According to r²SCAN, a Ga atom (bonded to 4 O; 2.61 Å from the defect) at interstitial H (charge -1; as H on metal; nearest metals Zn at 1.6 Å, Ga at 2.4 Å, Ga at 2.6 Å, Zn at 3.3 Å and Zn at 3.4 Å) in a-InGaZnO4 (cooling rate 270 K/ps) (remark: not checked against measurements; a learned potential made the glass; usually not the lowest form at this charge; includes a lasting rearrangement of the glass; without the cell's charged background, about 0.2 eV higher per unit of positive charge; with the core hole its sign may differ) has a Ga 1s XPS binding energy shift (initial-state approximation) referenced to the mean of all Ga sites in the defect-free film of 0.03 eV and an initial-state Ga 1s core-level shift (CLS) from the same atom's binding energy in the pristine structure of -0.13 eV.